Calculated properties

InNi2Cu2Sc [P-4m2, #115] by DFT (PBEsol) -> density of electronic states g(E) within roughly 0.4 eV on either side of the Fermi level 0.659 states/eV per atom
Co4MnTe6 [R-3, #148] by r2SCAN meta-GGA (remark: not the ground state) -> density of electronic states g(E) within roughly 0.4 eV on either side of the Fermi level 0.421 states/eV per atom, spin polarization ratio near the Fermi energy 40.16 %, largest local spin magnetic moment μ_spin 4.020 μ_B
MoCrP2 [P-6m2, #187], P-6m2 ordered phase, 12% dissimilar pairs by rev-vdW-DF2 -> density of electronic states g(E) within roughly 0.4 eV on either side of the Fermi level 0.556 states/eV per atom
LuNi4Cu3O12 [Im-3] by GAM -> density of electronic states g(E) within roughly 0.4 eV on either side of the Fermi level 0.517 states/eV per atom
SnCrO2 [P63/mmc, #194], udud magnetic order by HSE06 hybrid DFT -> density of electronic states g(E) within roughly 0.4 eV on either side of the Fermi level 0.073 states/eV per atom, largest local spin magnetic moment μ_spin 2.911 μ_B, relative energy (ferromagnetic start = 0) 0.435 meV per Cr atom
Sr3In2O4Te2 [R-3m], at 6 GPa by rVV10 -> density of electronic states g(E) within roughly 0.4 eV on either side of the Fermi level 0.274 states/eV per atom
Nb8CuNi3In12 [R-3m] by DFT (PBEsol) -> density of electronic states g(E) within roughly 0.4 eV on either side of the Fermi level 0.557 states/eV per atom
Ni2CuSn3 [R-3c, #167], at the lattice parameters of Sn3CuAg2 by MS2 -> density of electronic states g(E) within roughly 0.4 eV on either side of the Fermi level 0.617 states/eV per atom